First-principles data

We ran CCSD(T) with measured sublimation enthalpies on the reaction Ru(chd)(CO)3(g) + 4/3 O3(g) → Ru(s) + C6H6(g) + 3 CO2(g) + H2O(g) (chd: 1,3-cyclohexadiene) and found that its reaction enthalpy at 298 K is -11.66 eV.

When the reaction Pt(acac)2(g) + 3/4 CH3CH2OH(g) → Pt(s) + 7/4 Hacac(g) + 3/4 CH3CHO(g) + 3/8 C2H4(g) + 1/2 CO(g) (Hacac: acetylacetone (enol), acac: acetylacetonate) is calculated with ωB97M-V with measured sublimation enthalpies (remark: this method missed its lab check), the reaction enthalpy at 298 K is -0.80 eV.

When the reaction Cu(P(CH3)3)Cp(g) + 23/2 O3(g) → Cu(s) + P(CH3)3(g) + 4 CO2(g) + CO(g) + 23/2 O2(g) + 5/2 H2O(g) is calculated with ωB97M(2) with measured sublimation enthalpies (remark: the same calculation in ωB97M-V missed its lab check), the reaction enthalpy at 298 K is -45.72 eV.

When the reaction Ni(Me-amd)2(g) + H2(g) → Ni(s) + 4 HCN(g) + 4 CH4(g) (Me-amd: N,N'-dimethylacetamidinate) is calculated with ωB97M(2) with measured sublimation enthalpies (remark: the same calculation in ωB97M-V missed its lab check), the reaction enthalpy at 298 K is 1.55 eV.

When the reaction Mo((CH3)3CN)2(N(CH3)2)2(g) + 12 O2(g) → Mo(s) + 12 CO2(g) + 15 H2(g) + 2 N2(g) is calculated with ωB97M-V with measured sublimation enthalpies (remark: this method missed its lab check), the reaction enthalpy at 298 K is -46.83 eV.

We ran ωB97M-V with measured sublimation enthalpies on the reaction W(CH3)6(g) + (CH3)2NNH2(g) → W(s) + CH3NCH2(g) + HCN(g) + 5 CH4(g) (remark: this method missed its lab check) and found that its reaction enthalpy at 298 K is -5.25 eV.

We ran CCSD(T) with measured sublimation enthalpies on the reaction Ir(hfac)(CO)2(g) + 3 CH3OH(g) → Ir(s) + 3/2 C2H2(g) + 7 CO(g) + 2 H2(g) + 6 HF(g) (hfac: hexafluoroacetylacetonate) and found that its reaction enthalpy at 298 K is 4.35 eV.

We ran ωB97M-V with measured sublimation enthalpies and rev-vdW-DF2's formation energy of the solid on the reaction Ti(CH3)Cl3(g) + 2 SiH3Cl(g) → TiSi2(s) + CH4(g) + 5 HCl(g) (remark: this method missed its lab check) and found that its reaction enthalpy at 298 K is 1.62 eV.